{"formula": "Mo5Ge3", "sg": "I4/mcm", "case": "+1.5% uniaxial strain along [001]", "xc": "LDA", "density of states within about 0.4 eV of the Fermi level [states/eV per atom]": 0.713}
{"formula": "LaIrSbO6", "sg": "P-31m", "xc": "GGA-PBEsol", "density of states within about 0.4 eV of the Fermi level [states/eV per atom]": 0.349, "spin polarisation near the Fermi level [%]": -31.90, "largest spin moment on one atom [μB]": 0.616, "energy relative to the P312 order [meV/atom]": 38.07}
{"formula": "Ag3Mn", "sg": "P4/mmm", "case": "+3.6% shear strain between [110] and [001]", "xc": "GGA-PBEsol", "density of states within about 0.4 eV of the Fermi level [states/eV per atom]": 0.588, "largest spin moment on one atom [μB]": 4.018, "energy relative to the unstrained cell [meV/atom]": 4.018, "shear stress [GPa]": 2.132}
{"formula": "TaTiZr4N6", "sg": "Amm2", "case": "-1% biaxial strain in the (100) plane", "xc": "r²SCAN", "density of states within about 0.4 eV of the Fermi level [states/eV per atom]": 0.333, "energy relative to the unstrained cell [meV/atom]": 4.603, "mean in-plane stress, positive in tension [GPa]": -6.242}
{"formula": "AgCu2Hf3S8", "sg": "R-3m", "xc": "GGA-PBEsol", "density of states within about 0.4 eV of the Fermi level [states/eV per atom]": 0.304, "shear modulus (Hill average) [GPa]": 21.64, "Young's modulus (Hill average) [GPa]": 60.09, "elastic constant C11 [GPa]": 142.8, "elastic constant C12 [GPa]": 67.59, "elastic constant C13 [GPa]": 64.41}
{"formula": "Cu3AgO4", "sg": "P2", "xc": "r²SCAN", "remark": "doubtful: the average over energy may be far from the value at the Fermi level itself, and can even change the other way", "density of states within about 0.4 eV of the Fermi level [states/eV per atom]": 0.523}
{"formula": "Hg3NiTi8", "sg": "P4/mmm", "xc": "HISS", "density of states within about 0.4 eV of the Fermi level [states/eV per atom]": 0.588}
{"formula": "TiNiCo6", "sg": "P4/mmm", "case": "P4/mmm order with 33% unlike pairs", "xc": "GGA-PBEsol", "density of states within about 0.4 eV of the Fermi level [states/eV per atom]": 1.173, "spin polarisation near the Fermi level [%]": -56.32, "largest spin moment on one atom [μB]": 1.586, "magnetocrystalline anisotropy (positive for an easy axis) [meV/atom]": -0.003, "magnetocrystalline anisotropy per volume (positive for an easy axis) [MJ/m³]": -0.049, "orbital moment of the most magnetic element [μB]": 0.066}
{"formula": "ReVTi2S8", "sg": "Imm2", "xc": "rVV10", "density of states within about 0.4 eV of the Fermi level [states/eV per atom]": 0.319, "shear modulus (Hill average) [GPa]": 25.39, "Young's modulus (Hill average) [GPa]": 65.45, "Poisson's ratio (Hill average)": 0.289}
{"formula": "VNiO4", "sg": "C2/m", "case": "+3% uniaxial strain along [010]", "xc": "r2SCAN+rVV10", "density of states within about 0.4 eV of the Fermi level [states/eV per atom]": 0.194, "spin polarisation near the Fermi level [%]": 95.42, "largest spin moment on one atom [μB]": 0.933}
{"formula": "CrAsSiO", "sg": "Pmmn", "case": "spins up-up-down-down", "xc": "MS0", "remark": "doubtful: the cell may not be fully relaxed", "density of states within about 0.4 eV of the Fermi level [states/eV per atom]": 0.269, "largest spin moment on one atom [μB]": 3.568}
{"formula": "CeIr3", "sg": "R-3m", "case": "-1.6% uniaxial strain along [11-20]", "xc": "GGA-PBEsol", "remark": "doubtful: the cells may differ in a second way, such as a distortion that only some of them made, so their differences needn't come from the stated change", "density of states within about 0.4 eV of the Fermi level [states/eV per atom]": 1.517, "energy relative to the unstrained cell [meV/atom]": 1.651, "uniaxial stress, positive in tension [GPa]": -3.063}